compound; space group; functional; result
tetragonal intermetallic Y2PdCu4Ga3; P-4m2; r²SCAN; "Im ε_inter at ħω = 3 eV 7.0; Im ε_inter at ħω = 5 eV 7.6"
tetragonal intermetallic Hf2CoAl8; P4/mmm; r²SCAN; "Im ε_inter at ħω = 0.5 eV 61; Im ε_inter at ħω = 0.75 eV 38; Im ε_inter at ħω = 1 eV 29; Im ε_inter at ħω = 1.25 eV 29; Im ε_inter at ħω = 1.5 eV 22; Im ε_inter at ħω = 2 eV 18"